Simulation summary

Formula	Space group	Theory	Volume [Å³/atom]
Hf5TaVC3	P3m1	DFT (PBEsol)	15.5